Computed values

- WSi2 in I4/mmm, substitutional Au on the Si site: optB86b-vdW on r²SCAN geometries (remark: not checked against measurements; may not be converged with the cell's size) solution energy (against bulk Au and bulk Si) 2.38 eV